Simulation summary

Calculations on Ta_Ca (next to 12 Al, 3 Ca and 1 La) in Al8LaCa3 [R3m, #160] (8.33% Ta doping) with r²SCAN yield an electronic DOS in a window of about ±0.4 eV centered on the Fermi energy of 0.462 states/eV per atom.

With HISS, we obtain for the (001) surface plane of PtLaGe2 [Cmcm, #63] (4.4-Å-thick slab) a vacuum work function of 4.13 eV.

Calculations on Pd substituting for Ti in beta-Ti3Au [Pm-3n] (1 in 24) with r2SCAN+rVV10 yield an electronic DOS in a window of about ±0.4 eV centered on the Fermi energy of 0.939 states/eV per atom.

With HSE, we obtain for a neutral Ni-on-Ge antisite in Ni5GeS2 [I4/mmm] (32-atom cell) a near-EF spin polarization of 35.45 % and a maximum site-projected spin moment of 1.317 μ_B.

With HSE, we obtain for neutral V_In (site 2 of 2) in In3PtTi12 [P4/mmm, #123] (cell size N_atoms = 32) an electronic DOS in a window of about ±0.4 eV centered on the Fermi energy of 0.960 states/eV per atom.

Calculations on the (001) surface of Ba2Ca3Ag2 [C2/m] (8.8 Å film) with optB86b-vdW yield an electronic DOS in a window of about ±0.2 eV centered on the Fermi energy of 0.853 states/eV per atom.

With r²SCAN, we obtain for Ga3AlLa3 [Imm2, #44] a transverse wave speed cT in a polycrystalline solid of 2.379 km/s and a θD from the mean sound velocity of 263.2 K.

With r2SCAN+D3(BJ), we obtain for P substituting for S in K2WO3S [P-1] (1 in 4) a computed largest gap near EF of 1.932 eV and a computed occupied-unoccupied gap of 0.925 eV.

Calculations on Sc8C2O [C2/m, #12] with SevenNet-0 (machine-learned potential) yield a ΔHf of -0.91 eV per atom.

Calculations on AuRhGeSe4 [Imma] with HSE12s yield a computed VBM–CBM gap of 0.56 eV.

Calculations on MgSc2In [C2/m] with GGA-PBEsol yield a θD from the mean sound velocity of 352.4 K.

Calculations on Ni7Fe5 [Cmmm, #65] with PBEsol+DMFT yield a long-time d-shell moment in the paramagnet (maximum over sites) of 2.271 μ_B and a largest unscreened (instantaneous) d-shell local moment of 2.598 μ_B.

With HSE, we obtain for Cl_Se in a sheet of Mg2SeI2 (1 of 9 replaced) an ionization energy of 3.18 eV.

Calculations on V3HfC4 [R-3m, #166] with HSE (remark: doubtful: it includes the strain energy of another functional's geometry) yield a ΔHf of -0.60 eV per atom.

With HLE17, we obtain for a sheet of TaGaOCl4 an electron affinity (EA) of 6.66 eV.

With PET-OMat-S (machine-learned potential), we obtain for Cu4Pt5Pd [P2/m, #10] a ΔHf of -0.08 eV per atom.

With HSE, we obtain for In3As2P [Cmc21, #36] (remark: doubtful: it includes the strain energy of another functional's geometry) an InP–InAs mixing energy (P63mc endmembers as reference) of 1.695 meV per atom.

Calculations on S substituting for C (6-fold site) in Nb2VCN2 [P3m1] (1 in 8) with HSE yield a ΔE_sub of 1.48 eV.

With HSE, we obtain for PtPdLa2Mg4 [Amm2, #38] a B0 of 59 GPa.

Calculations on the (100) surface plane of NbTiO4 [Pmma, #51] (3.9-Å-thick slab) with GGA-PBEsol yield a vacuum work function of 3.75 eV.

With r²SCAN, we obtain for Ga6InCd2Zn3Sr3 [C2, #5] a density of 6.154 g/cm3, an average distance from each atom to its closest neighbor of 2.740 angstrom, a lattice parameter a of 6.210 angstrom, a unit cell dimension b of 11.31 angstrom, a c-axis length of 9.819 angstrom and a conventional-cell β of 107.8 degrees.

Calculations on Ta_Sr in Rh2SrB2 [Fddd, #70] (1 of 8 replaced) with r2SCAN+SOC yield a ΔE_sub of 4.26 eV.

Calculations on the (010) surface plane of ZnRhSr [Pnma, #62] (9.0-Å-thick slab) with r2SCAN+D3(BJ)-ATM yield a vacuum work function of 3.04 eV.

Calculations on Al3NiIr2Y3 [P31m, #157] with HISS yield an electronic DOS in a window of about ±0.4 eV centered on the Fermi energy of 0.468 states/eV per atom.

Calculations on a neutral In-on-Ni antisite (site 1 of 2) in Ni6InSn [P-6m2] (24-atom cell) with AM05 yield an electronic DOS in a window of about ±0.4 eV centered on the Fermi energy of 0.757 states/eV per atom.

Calculations on the (010) surface plane of VAg2BaS4 [I222, #23] (10.5-Å-thick slab) with r²SCAN yield a net spin moment of 0.12 μ_B/atom.

Calculations on the (010) surface plane of Bi4Ga4CdS [R3m, #160] (6.6-Å-thick slab) with GGA-PBEsol yield a surface energy σ of 0.38 J m-2.

Calculations on Mn substituting for Co (site 2 of 3) in FeCo5Pt6 [P4/mmm] (20% Mn) with PBEsol+DMFT yield a long-time d-shell moment in the paramagnet (maximum over sites) of 3.720 μ_B and a largest unscreened (instantaneous) d-shell local moment of 3.861 μ_B.

With r²SCAN, we obtain for neutral Ta_Mo in a sheet of MoTaSe4 (cell size N_atoms = 36) a separation of the outermost nuclei along the surface normal of 3.389 angstrom, an average outward relaxation of the first-neighbor shell around the defect of 0.030 angstrom and a displacement d_max of the most displaced host atom of 0.172 angstrom.

With LDA, we obtain for Pd_Pt (site 2 of 3) in Pt4La3 [R-3, #148] (1 of 16 replaced) an electronic DOS in a window of about ±0.4 eV centered on the Fermi energy of 0.507 states/eV per atom.

With HSE12, we obtain for the (001) surface plane of BaTeSe2 [C2/c, #15] (10.8-Å-thick slab) a computed VBM–CBM gap of 1.60 eV.

With HISS, we obtain for the (100) surface plane of Fe7Mn [I4/mmm, #139] (7.9-Å-thick slab) a computed VBM–CBM gap of 0.00 eV.